With PBEsol ΔSCF on r2SCAN+rVV10 geometries, we obtain for a surface Si atom (bonded to 3 Si, and to B of the adsorbate; 0.2 Å below the adsorbate-free surface's top heavy atom) beside intact adsorbed BCl3 on bare Si(100) slab with p(2×2) dimer buckling (surface coverage 0.85 nm⁻²) (remark: its lab check passed, but had no case like this; at best metastable, as a reacted form is lower) a Si 2p3/2 BE (vs. E_vac of the adsorbate-free surface, one-point calibration to experiment) of 104.11 eV and a silicon 2p3/2 core-electron binding energy shift (ΔCEBE) from the same level in the substrate of -0.23 eV.